Computed values

The etch step (*Ge)2(*GeH)GeF + HF(g) → (*Ge)2GeF2 + *GeH2 (HF breaking the Ge-Ge dimer bond) on hydrogen-passivated Ge(100)-2×1 surface with one hydrogen atom on each dimer atom (1.28 nm² supercell) was studied in r²SCAN+rVV10, where its Ge-F distance at the transition state (a bond that the reaction forms) equals 2.23 Å, its Ge-H distance at the transition state (a bond that the reaction forms) equals 2.16 Å, its scissile F–H bond length in the transition structure equals 0.99 Å and its scissile Ge–Ge bond length in the transition-state geometry equals 3.18 Å.

Within r²SCAN+rVV10, the etch step (*Ge)2(*SiF)GeF + HF(g) → (*Ge)2GeF2 + *SiHF (HF breaking the Ge-Si dimer bond) on Si0.5Ge0.5(100)-(2×1), with one F on each dimer atom (surface unit cell of 1.22 nm²) (remark: one random arrangement of the alloy) is found to have a Ge-F separation at the saddle point (bond formed in the reaction) of 2.10 Å, a Si-H separation at the saddle point (bond formed in the reaction) of 2.17 Å, a r(F-H) at the TS, bond broken of 1.00 Å, a r(Ge-Si) at the TS, bond broken of 3.17 Å and a minimum possible magnitude of the TS imaginary frequency of 197 cm^-1.